Co<sub>2</sub>LiSn in Fm-3m, #225
functional: HSE12s
remark: doubtful: a missing or small moment may come from starting with too little spin, or none
bulk modulus K: 140 GPa

Mg6Cu2Pd in P-3m1
functional: HSE
calculated energy band gap: 0.0 eV

mohite (dicopper tin trisulfide)
functional: HISS
calculated direct band gap: 1.405 eV

SrZn<sub>2</sub>Cl<sub>6</sub> in C2/m, #12
functional: r²SCAN
calculated density: 2.798 g/cm3
mean nearest-neighbour (NN) spacing: 2.326 Å
lattice constant a: 13.47 Å
lattice constant b: 5.290 Å
cell length c: 9.403 Å
conventional-cell β: 130.2 degrees

BeMgSn<sub>2</sub>P<sub>4</sub> in I-42m, #121, at the lattice parameters of BeMgSn<sub>2</sub>As<sub>4</sub>
functional: rVV10
calculated direct band gap: 0.242 eV

NaInS2 in P3m1
functional: HSEsol
calculated energy band gap: 2.8 eV
experiment: NaInS2 (R-3m): band gap = 2.3 eV

Mg2Ge in P4/nmm
functional: r²SCAN
electronic DOS in a window of about ±0.2 eV centered on the Fermi energy: 0.245 states/eV per atom
Drude ħω_p (rms average over x, y and z): 4.046 eV
ħω_p,ab: 4.511 eV
ħω_p,c: 2.900 eV
orientationally averaged ρλ figure of merit: 21.95 10⁻¹⁶ Ω m²
basal-plane ρλ: 18.01 10⁻¹⁶ Ω m²

PtAu<sub>2</sub> in C2/m, #12, -1.2% strain applied along the [100] axis
functional: CHGNet 0.3.0 (machine-learned potential)
min. optical phonon freq. at Γ (imag. as negative): 29.59 cm⁻¹